Computed values

- CdZnSeTe (Pmm2, #25), As-for-Se substitution, 1/8 substitution: PBE lattice constant a 4.297 Å, b-axis lattice constant 4.379 Å, cell length c 6.264 Å, average bond length at the dopant site (4 nearest neighbors) 2.526 Å, relative change in volume per atom -0.344 %
- Zr2TaNb5N5 (Pmm2, #25): r2SCAN lattice constant a 4.413 Å, b-axis lattice constant 4.435 Å, cell length c 8.744 Å